Simulation summary

Al2Ga3InN6 (P3m1), +2.25% biaxial strain in the (0001) plane by PBE+D4 -> hole effective mass (harmonic mean over directions) 0.704 m_e
HfMg2SiO6 (R3) by DFT-LDA (remark: doubtful) -> hole effective mass (harmonic mean over directions) 2.749 m_e
NaH4GaO4 (P2/m) by PBE+D3 (remark: doubtful) -> hole effective mass (harmonic mean over directions) 1.515 m_e
BiGaLu2O6 (P-6m2) by revTPSS -> hole effective mass (harmonic mean over directions) 0.909 m_e
rock-salt RbBr (Fm-3m), -3% uniaxial strain along [001], other dimensions held by DFT-LDA (remark: doubtful: the result may have an error that comes from the set-up or the analysis) -> hole effective mass (harmonic mean over directions) 1.192 m_e
SnO (tin(II) oxide) (Cmce) by rVV10 -> hole effective mass (harmonic mean over directions) 0.972 m_e
Li7NbAs4 (C2/c) by DFT-LDA (remark: doubtful) -> hole effective mass (harmonic mean over directions) 0.940 m_e
AlB2N3 (Cm), at 2 GPa by optB86b-vdW (remark: doubtful) -> hole effective mass (harmonic mean over directions) 1.090 m_e
monoclinic indium digermanate by GGA-PBEsol -> hole effective mass (harmonic mean over directions) 1.215 m_e
ZnSnO2 (P4mm) by r²SCAN -> hole effective mass (harmonic mean over directions) 1.299 m_e
rock-salt CsF (Fm-3m) by WC -> hole effective mass (harmonic mean over directions) 1.935 m_e
low quartz (silicon(IV) oxide), +2% uniaxial strain along [0001] by GGA-PBEsol (remark: doubtful) -> hole effective mass (harmonic mean over directions) 3.490 m_e
AlFeBi2O6 (R3) by GGA-PBEsol (remark: not the ground state; doubtful) -> hole effective mass (harmonic mean over directions) 4.572 m_e
SnCs2BrClI4 (I4mm), -1.5% biaxial strain in the (001) plane by r²SCAN (remark: doubtful) -> hole effective mass (harmonic mean over directions) 0.781 m_e
SnPbZrBa3O9 (Amm2) by GGA-PBE (remark: doubtful) -> hole effective mass (harmonic mean over directions) 1.279 m_e
Ge4SSe3 (Pm), -2% biaxial strain in the (001) plane by rev-vdW-DF2 (remark: doubtful) -> hole effective mass (harmonic mean over directions) 0.363 m_e